Calculations on Al substituting for Si in Cu5Si (Cm) (1 in 6) with r²SCAN yield a near-Fermi-level density of states (DOS, window half-width ≈ 0.4 eV) of 0.279 states/eV per atom.